Formula & Symmetry & System & Method & Em(V_Al) along the lowest-barrier path [eV] \\
\hline
zinc-blende AlAs & F-43m & ion: Al, by: vacancy, directions: 1 & r2SCAN (on a learned potential's structures, which DFT didn't relax again where its forces were small, with any size correction from that potential's own relaxations) & 1.81 \\